First-principles data

At the LDA on r2SCAN geometries level, the I1 stacking fault on (0001) in GaN (space group P63mc) (under 3% tensile strain along the plane's normal, counting the work against that constant stress) shows a step in an electron's potential energy across the fault (going towards the cation face) of -0.061 eV.